{"formula": "tetragonal NaLiH2", "sg": "P4/mmm", "case": "-1% (001) biaxial strain", "xc": "GW (G₀W₀@PBE)", "calculated minimum direct energy gap [eV]": 6.051}
{"formula": "monoclinic In2GaAlAs4", "sg": "Cm", "xc": "PBE", "remark": "doubtful: the gap is so narrow that the bands may be crossed or inverted", "calculated minimum direct energy gap [eV]": 0.042}
{"formula": "Mg5ZnSe6", "sg": "P4/mmm", "xc": "r2SCAN", "calculated minimum direct energy gap [eV]": 1.470}
{"formula": "rhombohedral HfSiO4", "sg": "R-3m", "case": "+0.75% (0001) biaxial strain", "xc": "PBE", "calculated minimum direct energy gap [eV]": 4.733}